Computed values

r2SCAN gives As migration by the interstitial mechanism in HfO2 (space group Pca21) (path: the lowest for long-range travel along one line, charge -1) (remark: a rival form or path lies close; not checked against measurements) a diffusion barrier at -1.5% volume change under isotropic (hydrostatic) strain of 0.498 eV, a diffusion barrier at +1.5% volume change under isotropic (hydrostatic) strain of 0.638 eV, a hopping barrier for (001) biaxial strain of -2% of 0.235 eV, a diffusion barrier under uniaxial [100] loading, strain -1% of 0.545 eV and a diffusion barrier under uniaxial [100] loading, strain +1% of 0.600 eV.